Simulation summary

According to HSE06, the point defect Zn_i in ordered Ga0.875Al0.125As (space group F-43m) (alloy with an ordered atomic arrangement) has a distance from the Zn atom to its nearest neighbour, As (charge +2) of 2.50 Å.